Simulation summary

(010) Zn$_{3}$Hg$_{2}$S$_{4}$Se surface in Cm, 5.9 Å slab by vdW-DF-cx (remark: doubtful: it includes the strain energy of another functional's geometry) -> surface energy 0.61 J/m2